PBE0-D3(BJ)//ωB97X-D3(BJ) predicts that the gas-phase dissociative ionization e⁻ + SeH(NEt2) → SeH + NEt2⁺ (rearranged) + 2 e⁻ (remark: not checked against measurements) has a thermodynamic energy threshold E_thr at 0 K of 7.10 eV.
r2SCAN on r2SCAN+rVV10 geometries gives a C atom (in C2H6In; bonded to 3 H and In; one of 2 alike) of the adsorbed product of the step O-H* + InMe3 → O-InMe2* + CH4 on GaN(0001) slab with a mixed top termination of 75% Ga–OH and 25% Ga–H₂O (coverage 0.95 per nm²) (remark: the slab has an unscreened polarization field; the surface is metastable, as it has a lower form; the product may have lower forms) a Bader charge on C in the ground state of -0.38 e, an atoms-in-molecules (AIM) charge on C with the core vacancy present and its charge counted of -1.20 e and a Bader electron gain ΔN of the adsorbate in response to core ionization (overestimates the transferred charge) of 0.13.
RPBE//r2SCAN+rVV10 gives the reaction Sc* + NbCl5(g) → [1 Nb in Sc's place, with 2 Cl adsorbed]* + ScCl3(g) at a top Sc atom (originally bonded to 5 O) on clean Sc₂O₃(111), bixbyite (D5_3) structure (1.67 nm² cell) (remark: not checked against measurements) a conversion reaction energy of -2.64 eV.
HSEsol gives the Zr_In–Zn_In complex in bixbyite indium(III) oxide (space group Ia3̄) (in its lowest form at each charge) (remark: the supercell may bias an open shell's anisotropy; not checked against measurements) a lowest principal value of the defect elastic dipole, q = +1, Fermi energy at the valence-band maximum (expansion positive) of -5.7 eV, an intermediate principal value of the elastic dipole tensor (positive = expansive) for charge state +1, Fermi level at the VBM of -3.7 eV and a largest principal elastic dipole component, q = +1, Fermi level referenced to and set at the VBM (positive sign for lattice dilation) of -1.7 eV.
r²SCAN gives an O atom (bonded to 1 In, 1 Ga and 1 Zn; 2.90 Å from the defect) at an O vacancy holding two H (charge 0; as two H on metals; the missing O was bonded to 1 In, 1 Ga and 1 Zn; nearest metals Ga at 1.7 Å, Zn at 2.1 Å, In at 2.2 Å, Zn at 3.4 Å and Ga at 3.5 Å) in amorphous In-Ga-Zn oxide (In:Ga:Zn = 2:1:2) (remark: not checked against measurements; a learned potential made the glass; with the core hole its sign may differ) an initial-state contribution to the O 1s binding energy shift from the average over O atoms in the defect-free film of -0.32 eV and an O 1s binding energy shift in the initial-state approximation, relative to the same atom without the defect of -0.10 eV.
RPBE//r2SCAN+rVV10 predicts that the reaction O(surface) + H2S(g) → S(surface) + H2O(g) on initially bare α-quartz SiO2(0001), closed by siloxane bridges, after replacing 3.5 O per nm² by S (1.44 nm² cell) (remark: not checked against measurements) has a mean differential reaction energy over the range from zero to this coverage of 0.95 eV and a ΔE_r averaged over the coverage interval starting at 2.8 nm⁻² and ending at this coverage of 0.18 eV.
optB88-vdW//rev-vdW-DF2 predicts that the reaction Ir(CH2CHCH)* → Ir* + CH2CHCH* on Si-terminated IrSi(011) (axes b < a < c) precovered with 15.3 Si per nm² (1.57 nm² cell) (remark: the same calculation in rev-vdW-DF2 missed its lab check on clean surfaces' barriers; the surface itself rearranges; an adsorbed state may be short-lived; the layer is metastable; the barrier may be too low, as DFT didn't follow the whole path) has a reverse barrier referenced to the products adsorbed separately of 1.13 eV.
ωB97X-D3(BJ) gives the gas-phase ligand exchange MoOCl3 + Al(N(CH3)2)3 → MoO(N(CH3)2)Cl2 + Al(N(CH3)2)2Cl a Δ_rS(298 K, 1 bar) of 7.6 J/(mol K) and a ΔZPE_rxn of 2.4 kJ mol⁻¹.
RPBE on r2SCAN geometries gives an extra Au atom in amorphous Ni50Ta50 (relaxed from the largest voids, mean over sites) (remark: not checked against measurements; a learned potential made the glass; other atoms move most in some hops) a solution energy at the saddle point of the lowest-barrier hop, relative to bulk Au of 2.59 eV.
r²SCAN predicts that an In atom (bonded to 6 O at 2.11 to 2.52 Å) in amorphous InGaO_x (In/Ga = 2/1) (defect-free, quenched sample 6) (remark: such values missed their lab check, which had only other elements; a learned potential made the glass) has a ¹¹⁵In quadrupolar coupling constant C_Q of 201 MHz and a η_Q of 0.49.
harmonic transition-state theory on RPBE//rev-vdW-DF2 predicts that CH₂CCHC(ads) → CH₂C(ads) + CHC(ads) on N-covered Ir(111), initial N coverage 3.9 atoms nm⁻² (1.03 nm² cell) has a log10(k_1/s⁻¹), forward step, T = 200 °C of -1.1, a log10(k_1/s⁻¹), forward step, T = 300 °C of 1.6, a log10(k_1/s⁻¹), forward step, T = 400 °C of 3.4 and a log10 of the reverse rate coefficient in s⁻¹ per surface site at 300 °C, for unit coverages of the reacting species of 3.7.
rev-vdW-DF2 gives Ag_2/ML-MoSe₂ (ML = monolayer) (unreacted with the surface) (remark: the same calculation in r2SCAN+rVV10 missed its lab check) an energy of the heaped or upright form relative to the flat-lying form of 0.03 eV.
r²SCAN predicts that a Ga atom (bonded to 4 O; 1.98 Å from the defect) at an O vacancy (charge +2; the missing O was bonded to 3 Ga; nearest metals Ga at 2.0 Å, Ga at 2.2 Å, Ga at 2.3 Å, Ga at 3.2 Å and In at 3.5 Å) in amorphous InGaO_x (In/Ga = 1/1) (remark: such values missed their lab check; a learned potential made the glass) has a ⁷¹Ga quadrupole coupling constant (C_Q) of 29.4 MHz and a η_Q of 0.65.
RPBE-D3(0) on r2SCAN+rVV10 geometries gives a single S atom on free-standing monolayer 1H-WSe₂ with two Se vacancies, one per face, as close together as possible (remark: r2SCAN+rVV10 missed the one such barrier measured; bonds of the sheet break open; only between two bound sites, not for getting free; assumes that the spin changes freely; leaving the opening costs more; partly strain, at r2SCAN+rVV10's lattice constant) a barrier height for translocation through the sheet starting from where it lands of 2.25 eV.
PBEsol on rescaled r2SCAN geometries gives an isolated 1.06 nm thick (100) slab of cubic titanium nitride (TiN) (space group Fm3̄m) (5 atomic layers, with 5.6 O atoms/nm² adsorbed in an ordered layer on the top face, 300 K, current along [001]) (remark: not checked against measurements; partly reconstructed from the ideal cut) a Sharvin conductance per unit width of 11.8 G₀/nm, a ballistic conductance normalised to cross-sectional area of 0.866 ×10¹⁵ S/m², a bulk-normalized ballistic conductance per area of 0.764, a fraction of bulk conductivity at the same constant scattering time of 0.639 and a ballistic conductance normalized to the clean-film value in the same crystallographic direction of 0.725.
LAK on r2SCAN geometries gives an O atom (bonded to 3 Ga; 2.86 Å from the defect) at interstitial H (charge -1; as a hydroxyl; nearest metals Ga at 2.5 Å, Ga at 2.6 Å, In at 2.6 Å, Ga at 2.8 Å and In at 2.8 Å) in amorphous InGaO_x (In/Ga = 1/2) (remark: such values missed their lab check; a learned potential made the glass; metals trap two of the electrons, and in HSE06 such forms are almost never as stable as charge +1; includes a lasting rearrangement of the glass) a ¹⁷O quadrupole coupling C_Q (eQV_zz/h) of 4.87 MHz.
harmonic transition-state theory on rev-vdW-DF2 gives the reaction Ni(CH2CHCH2)(Cp)* → Ni(cyclo[CCHCHCHCH])(CH2CHCH2)* + H* on Ni/Si-terminated NiSi(111) precovered with 7.8 Ni per nm² (1.16 nm² cell) (remark: this method missed its lab check on clean surfaces' barriers; an adsorbed state may be short-lived; may be too fast, as any rise to the separated fragments isn't counted) a log10(k_1/s⁻¹), forward step, T = 200 °C of 5.9, a log10(k_1/s⁻¹), forward step, T = 300 °C of 7.1 and a log10(k_1/s⁻¹), forward step, T = 400 °C of 8.0.
RPBE//r2SCAN+rVV10 gives the reaction O-H* + MoO2Cl2 → O-MoO2Cl* + HCl (first ligand exchange) on hydroxylated wurtzite ZnO(10-10), with 3.0 terminal OH, 3.0 bridging OH and 3.0 H2O per nm² (1.34 nm² cell) (remark: r2SCAN+rVV10 missed its lab check on barriers; other bonds change too) an activation energy from the adsorbed state of 0.61 eV, a ΔE_TS (vs. separated reactants) of 0.71 eV, a reverse barrier (from the adsorbed state) of 0.66 eV and an overall energy barrier including desorption (largest rise from any state to a subsequent one) of 0.71 eV.
r2SCAN+rVV10 gives the reaction Si-O + H2 → Si-H + H-O of one molecule with one Si-O bond in SiOₓ glass (x = 1.5, simulated as Si₄₄O₆₆) (at one 1.63 Å bond picked as typical, with the attacked Si bonded to 3 O and 1 Si, and the leaving O to 2 Si at an angle of 146° to the bond, at the transition state) (remark: the glass is a bond-switching model) an imaginary-mode wavenumber with the rest of the host held rigid of 652 cm^-1, a Si(attacked)–O(leaving) distance of 1.86 Å, a distance of the molecule's attacking hydrogen atom from the attacked silicon atom of 1.66 Å, a distance between the attacking H of the molecule and the transferred H of 1.26 Å and a leaving O–transferred H separation of 1.06 Å.
r²SCAN gives cleavage through a sheet of Ti on Mo sites in the (100) plane of Mo (space group Im-3m) (2.52 Ti per nm² or 1 per 4 primitive cells of the plane, neutral cell, cut between atomic planes 1.58 Å apart) (remark: r2SCAN probably overstates the clean faces' magnetism) a traction at a rigid opening displacement of 0.25 Å of 31.2 GPa, a traction at a rigid opening displacement of 0.45 Å of 41.1 GPa, a traction at a rigid opening displacement of 0.6 Å of 42.9 GPa, a traction at a rigid opening displacement of 0.65 Å of 42.8 GPa, a traction at a rigid opening displacement of 0.9 Å of 39.3 GPa and a traction at a rigid opening displacement of 1.4 Å of 27.6 GPa.
G0W0@ωB97X-D3(BJ)//ωB97X-D3(BJ) predicts that gaseous Pt(CO)2(NCMe) (name: (acetonitrile)dicarbonylplatinum) (remark: not checked against measurements) has a binding energy of occupied level 1, counted from the highest, with levels of like energy grouped of 8.8 eV, a binding energy of occupied level 2, counted from the highest, with levels of like energy grouped of 9.5 eV, a binding energy of occupied level 3, counted from the highest, with levels of like energy grouped of 9.9 eV, a binding energy of occupied level 4, counted from the highest, with levels of like energy grouped of 10.4 eV, a binding energy of occupied level 5, counted from the highest, with levels of like energy grouped of 12.7 eV and a binding energy of occupied level 6, counted from the highest, with levels of like energy grouped of 12.9 eV.
HSE gives Re_Ge in cristobalite-like germanium diselenide (space group I4̄2d) (remark: this charge state isn't settled) a nearest-neighbour Re–Se distance, charge state +1 of 2.30 Å, an off-center displacement of Re (charge state +1) of 0.02 Å, a nearest-neighbour Re–Se distance, charge state 0 of 2.33 Å, an off-center displacement of Re (charge state 0) of 0.02 Å, a nearest-neighbour Re–Se distance, charge state -2 of 2.33 Å and an off-center displacement of Re (charge state -2) of 0.45 Å.
r2SCAN+rVV10 gives a free-standing (100) film of 6 cation layers cut from α-PbO2-type (Pbcn) GeO2 (indexed on a 4.3 × 5.3 × 4.8 Å cell, with 1 H2O taken up on each face per 25 Å² cell) (remark: not checked against measurements) a percentage change from bulk in the separation of cation layers 1 and 2 (labelled from the surface inwards, mean of upper and lower faces) of -0.4 %, a percentage change from bulk in the separation of cation layers 2 and 3 (labelled from the surface inwards, mean of upper and lower faces) of -0.2 % and a percentage change from bulk in the separation of cation layers 3 and 4 (labelled from the surface inwards, mean of upper and lower faces) of 0.1 %.
harmonic transition-state theory on rev-vdW-DF2 predicts that the reaction Rh(acac)(cod)* → Rh(cod)* + acac* on Rh(111) precovered with 23.5 B per nm² (1.57 nm² cell, acac: acetylacetonate, cod: 1,5-cyclooctadiene) (remark: this method missed its lab check on clean surfaces' barriers; the surface itself rearranges; an adsorbed state may be short-lived; the layer has a lower arrangement that the search missed; the barrier may be far too high, as the path may not begin at the reactant's lowest pose; the saddle has no imaginary mode on a rigid slab; the search may have missed a lower arrangement of the layer; DFT didn't follow the whole path; the saddle is mainly another motion than the bond's breaking; may be too fast, as any rise to the separated fragments isn't counted) has a log10(k_1/s⁻¹), forward step, T = 200 °C of 8.1, a log10(k_1/s⁻¹), forward step, T = 300 °C of 9.0 and a log10(k_1/s⁻¹), forward step, T = 400 °C of 9.6.
transition-state theory on r2SCAN+rVV10 gives the reaction Ta-O + H2S → Ta-SH + H-O of one molecule with one Ta-O bond in Ta₂O₅ (amorphous) (at one 1.94 Å bond picked for a low product, with the attacked Ta bonded to 6 O, and the leaving O to 2 Ta at an angle of 133° to the bond) (remark: not checked against measurements; a learned potential made the glass; other bonds change too; the search is unsure in glasses with a metal; the attacked bond doesn't fully break; a higher saddle may lie on the way; no tunnelling or back reaction) a decadic logarithm of the rate in s⁻¹, normalised per bond, with the dissolved molecules in equilibrium with 1 bar of gas at 400 °C of -23.6 and a decadic logarithm of the rate in s⁻¹, normalised per bond, with the dissolved molecules in equilibrium with 1 bar of gas at 900 °C of -11.6.
r²SCAN predicts that Mo interstitial migration in hexagonal hafnium diboride (HfB₂) (space group P6/mmm) (remark: not checked against measurements; may not be converged with the cell's size; a lower path may be missing) has a transition-state solution energy of Mo, highest saddle, vs. elemental bulk Mo of 15.26 eV.
r²SCAN predicts that Na diffusing by the vacancy mechanism in cubic hafnium carbide (HfC) (space group Fm3̄m) (on Hf's site, paired with a vacancy of Hf, rich limits set by the pure elements or spontaneous vacancies, ignoring other compounds) (remark: this method missed its lab check; a lower path may be missing; diffusion in real samples may be far faster) has a diffusion activation energy at the equilibrium vacancy concentration under Hf-rich conditions of 11.08 eV and a diffusion activation energy at the equilibrium vacancy concentration under C-rich conditions of 9.64 eV.
DD-PBE0 on HSE06 geometries gives the N_O–Li_Ga complex in β-gallium(III) oxide (space group C2/m) (charge +2, spin 1/2, on the Ga site with 4 O at a mean 1.84 Å and the O site with 3 Ga at a mean 1.87 Å, about C1 symmetry) a summed spin population Σρ(Ga) of 0.02 electrons, a summed spin population Σρ(Li) of 0.02 electrons, a summed spin population Σρ(N) of 0.57 electrons and a summed spin population Σρ(O) of 0.39 electrons.
transition-state theory with Eckart tunneling on PBE0-D3(BJ)//ωB97X-D3(BJ) predicts that the gas-phase protonolysis of (EtCp)Rh(CO)2 by N₂H₄, giving Rh(NH₂NH)(CO)₂ and EtCpH (EtCpH: 1-ethylcyclopentadiene) (remark: the same calculation in ωB97M-V missed its lab check on rates) has a log10 k_HPL at 100 °C (k in cm³/molecule/s) of -30.0, a log10 k_HPL at 200 °C (k in cm³/molecule/s) of -26.8, a log10 k_HPL at 300 °C (k in cm³/molecule/s) of -24.6 and a log10 k_HPL at 400 °C (k in cm³/molecule/s) of -23.1.
rev-vdW-DF2 predicts that SiHI2 adsorbed on Si-terminated PtSi(011) (axes b < a < c) precovered with 6.3 I per nm² (1.58 nm² cell) has a nearest-neighbour distance from adsorbate Si to surface Si of 2.40 Å, a maximum I–Si bond distance in the adsorbate of 2.48 Å and an intra-adsorbate Si–H bond length of 1.49 Å.
r2SCAN ΔSCF predicts that a Ti atom (bonded to 4 N at 2.08 to 2.12 Å and 2 O at 2.17 to 2.41 Å; bonded to the added N; in the electrode's outer plane that the polarization points away from) at N on O's site (1.3 Å outside the electrode's outer plane that the polarization points away from) in a stack of orthorhombic Hf0.5Zr0.5O2 between TiN(111) electrodes with 5.6 more O per nm² (remark: atoms' shifts narrowly missed their lab check; one small model of the interface; the oxide has a head-to-head domain wall) has a Ti 2p3/2 BE (vs. E_F, calibrated to one measured line) of 455.03 eV and a Ti 2p core-level shift (CLS) referenced to the mean binding energy within the electrode in the absence of the defect of -0.12 eV.
HSE06 + transition-state theory with a kT/h prefactor gives an O vacancy near the interface between monoclinic HfO₂(001) and amorphous SiO₂, HfO₂ on top (6.0 Å into the amorphous SiO2 from interface 1, total charge 0, reaction: Si-Si + HCl → Si-Cl + H-Si) (remark: one path at one site in one model; the reactants have a lower arrangement; not checked against measurements) a log10 of the ZPE-corrected forward rate constant in s⁻¹ at 125 °C of -3.2 and a log10 of the ZPE-corrected forward rate constant in s⁻¹ at 400 °C of 3.6.